Computed values

crystal  symmetry  system  theory  remark  isotropic ¹³⁹La hyperfine coupling a [MHz]  axial ¹³⁹La hyperfine coupling b (A∥ = a + 2b) [MHz]
hexagonal La₂O₃  P3̄m1  pair made of Al replacing La and Y replacing La, charge +1, spin 1/2, about C1 symmetry, nucleus: La with 7 O at 2.35 to 2.69 Å, 2.6 Å from the atom with the most spin  DD-PBE0 on HSE06 geometries  a lower, rearranged state exists; the isotropic part lacks core polarization  -27.6  4.86